DFT results

r2SCAN on HSE06 geometries run on corundum (Al2O3), germanium-zirconium pair (Ge_Al–Zr_Al), charge +1, spin 1/2, about C3 symmetry, nucleus: Al with 6 O at 1.83 to 1.98 Å, 3.41 Å from the atom with the most spin, mean of 3 alike (remark: this charge is never the stable one) finished: quadrupole coupling constant C_Q(²⁷Al) = 2.74 MHz, Voronoi atomic spin population ρ = 0.002 electrons
hybrid DFT (HSE06) run on AlN, calcium-titanium pair (Ca_Al–Ti_Al), charge -1, spin 1/2, about Cs symmetry, nucleus: Al with 4 N at 1.84 to 1.90 Å, 3.16 Å from the atom with the most spin, mean of 2 alike finished: quadrupole coupling constant C_Q(²⁷Al) = -3.10 MHz, asymmetry parameter η = 0.54, Voronoi atomic spin population ρ = 0.002 electrons, s-orbital spin population in the atom's PAW sphere = 0.001 electrons, integrated p spin density inside the atomic PAW sphere = 0.001 electrons